Simulation summary

## ordered Hf₀.₇₅Zr₀.₂₅O₂ [Pm3̄m]
r2SCAN results
electron effective mass: 0.91 electron masses